Calculated properties

CdLa<sub>2</sub>MnO<sub>6</sub> (R3), ordering with R3 symmetry, 43% of pairs unlike
functional: r2SCAN+rVV10
remark: doubtful: it includes the strain energy of another functional's geometry
energy relative to the R-3 order: 87.12 meV/atom

InTlF6 (P3)
functional: B1WC
remark: doubtful: it includes the strain energy of another functional's geometry
energy relative to the R-3 order: -1.059 meV/atom